| compound | case | method | remark | result |
|---|---|---|---|---|
| reaction Ru(EtCp)(dmpd)* → Ru(CH3C(CH2)CHC(CH2)CH2)(EtCp)* + H* on Ru(10-15) | dmpd: 2,4-dimethylpentadienyl | r2SCAN+rVV10//rev-vdW-DF2 | the same calculation in rev-vdW-DF2 missed its lab check; the barrier may be far too high, as the path may not begin at the reactant's lowest pose | intrinsic activation energy of the surface step, from the adsorbed reactant 1.07 eV; E_TS relative to the gas-phase reactant -3.63 eV |
| CH3CCHC(CH)O(ads) → CH3CCHC(C)O(ads) + H(ads) on the Mo(321) surface | - | RPBE//rev-vdW-DF2 | - | intrinsic activation energy of the surface step, from the adsorbed reactant 0.36 eV |
| SiHF(ads) → SiF(ads) + H(ads) on the Ir(211) surface | - | optB88-vdW//rev-vdW-DF2 | the same calculation in rev-vdW-DF2 missed its lab check; the saddle is mainly another motion than the bond's breaking | intrinsic activation energy of the surface step, from the adsorbed reactant 0.12 eV |
| SiBrI3(ads) → SiBrI2(ads) + I(ads) on Si-terminated C54-phase TiSi2(111) | - | RPBE//rev-vdW-DF2 | the reactant is unbound in this method, so this means little | intrinsic activation energy of the surface step, from the adsorbed reactant 0.27 eV |
| surface reaction C5H5* → cyclo[CCHCHCHCH]* + H* over Rh(211) | - | optB88-vdW//rev-vdW-DF2 | the same calculation in rev-vdW-DF2 missed its lab check | intrinsic activation energy of the surface step, from the adsorbed reactant 0.91 eV |
| HCO(a) → CH(a) + O(a) on the Si-terminated (10-12) face of TaSi2 | - | RPBE//rev-vdW-DF2 | - | intrinsic activation energy of the surface step, from the adsorbed reactant 0.25 eV |
| reaction C2H4* → 2 CH2* on N-terminated ε-TaN(10-11) | - | RPBE//rev-vdW-DF2 | - | intrinsic activation energy of the surface step, from the adsorbed reactant 1.67 eV; E_TS relative to the gas-phase reactant 0.37 eV |
| reaction Cu(dmap)2* → Cu(dmap)* + dmap* on Al-terminated θ-CuAl2(001) precovered with 1.1 dmap per nm² | 1.83 nm² cell, dmap: 1-dimethylamino-2-propoxide | r2SCAN+rVV10//rev-vdW-DF2 | the same calculation in rev-vdW-DF2 missed its lab check on clean surfaces' barriers; the surface itself rearranges | intrinsic activation energy of the surface step, from the adsorbed reactant 0.23 eV; E_TS relative to the gas-phase reactant -4.05 eV |